## Sr2CrWO6 [P21/c]
r²SCAN+U shifted to the HSE06 gap results
theoretical absorption edge offset above Eg: 0.97 eV
photon energy at which the direct absorption coefficient reaches 10 μm⁻¹: 1.48 eV
absorption coefficient at 589 nm from direct transitions: 0.82 per μm
η_max of an ideal 0.5 μm thick solar cell (direct transitions only): 4.7 %